{"compound": "titanium monosilicide(0 1 0)", "space_group": "Cmmm", "system": "8.3 Å film", "method": "DFT (PBE)", "remark": "doubtful: it includes the strain energy of another functional's geometry", "surface energy [J/m2]": 1.24}
{"compound": "rubidium hexafluoroarsenate(11-20)", "space_group": "R-3", "system": "3.8 Å film", "method": "DFT (PBEsol)", "surface energy [J/m2]": 0.08}